r²SCAN+rVV10 gives the Zr2CoNiSb2 (1 1 0) surface [I-42d] (film thickness 8.5 Å) a surface energy of 1.63 J/m2.